First-principles data

Formula  Space group  Case  Method  Remark  Result
Ba2ZrFeO6  Fm-3m, #225  -  r2SCAN+SOC  -  electronic density of states near the Fermi level (within about 0.2 eV) 0.156 states/eV per atom; max. atomic spin moment ms 3.525 μB; magnitude of the largest atomic orbital magnetic moment 0.009 μB
BaSc2AgZn  I4mm, #107  -  DFT (PBEsol)  -  electronic density of states near the Fermi level (within about 0.2 eV) 1.167 states/eV per atom; GH 17.97 GPa; aggregate Young's modulus Y (VRH) 47.73 GPa; single-crystal elastic constant C11 77.35 GPa; single-crystal elastic constant C12 31.67 GPa; single-crystal elastic constant C13 36.26 GPa
WRuCoPt  Pmmm  -  DFT (PBEsol)  -  electronic density of states near the Fermi level (within about 0.2 eV) 0.780 states/eV per atom; average electron speed at the Fermi level 3.182 10⁵ m/s; degree of spin polarisation around EF 10.14 %; GH 172.5 GPa; aggregate Young's modulus Y (VRH) 437.4 GPa; max. atomic spin moment ms 0.346 μB
AgCu5  R32, #155  -  DFT (r2SCAN)  -  electronic density of states near the Fermi level (within about 0.2 eV) 0.315 states/eV per atom; Drude ħω_p (rms average over x, y and z) 8.326 eV; in-plane Drude plasma frequency 8.545 eV; Drude ħω_p (c-axis component) 7.870 eV; product of resistivity and electron mean free path, averaged over directions 7.544 10⁻¹⁶ Ω m²; resistivity–mean free path product in the basal plane 7.081 10⁻¹⁶ Ω m²
Ta2PtAl3  R-3m, #166  -  rVV10  -  electronic density of states near the Fermi level (within about 0.2 eV) 0.449 states/eV per atom
ordered TiS0.5Se0.5Te  P3m1, #156  -3.6% biaxial strain in the (0001) plane, other dimensions held  hybrid DFT (HSE06)  -  electronic density of states near the Fermi level (within about 0.2 eV) 0.319 states/eV per atom
digallium trisulfide (Ga2S3)  R-3c, #167  on the lattice of Sc2S3  DFT (r2SCAN)  -  electronic density of states near the Fermi level (within about 0.2 eV) 0.115 states/eV per atom
γ-TiCu  -  +2.4% biaxial strain in the (100) plane  hybrid DFT (HSE06)  -  electronic density of states near the Fermi level (within about 0.2 eV) 0.464 states/eV per atom; average electron speed at the Fermi level 4.688 10⁵ m/s; E_strain 9.451 meV per atom; mean biaxial stress (tension positive) 4.400 GPa
Cu2NiPt  P4/mmm  -  DFT (PBEsol)  doubtful: the average over energy may be far from the value at the Fermi level itself, and can even change the other way  electronic density of states near the Fermi level (within about 0.2 eV) 1.249 states/eV per atom
ThCr2Si2-type BaRu2As2  -  -  DFT (r2SCAN)  -  electronic density of states near the Fermi level (within about 0.2 eV) 0.343 states/eV per atom; Drude ħω_p (rms average over x, y and z) 2.978 eV; in-plane Drude plasma frequency 3.258 eV; Drude ħω_p (c-axis component) 2.316 eV; product of resistivity and electron mean free path, averaged over directions 26.97 10⁻¹⁶ Ω m²; resistivity–mean free path product in the basal plane 23.54 10⁻¹⁶ Ω m²
Na2PtO2  P-3m1, #164  on the lattice of Na2NiO2  DFT (LDA)  -  electronic density of states near the Fermi level (within about 0.2 eV) 0.795 states/eV per atom
ordered Ba0.5Ca0.5  Pmmn, #59  -  hybrid DFT (HSE06)  -  electronic density of states near the Fermi level (within about 0.2 eV) 0.938 states/eV per atom; average electron speed at the Fermi level 2.552 10⁵ m/s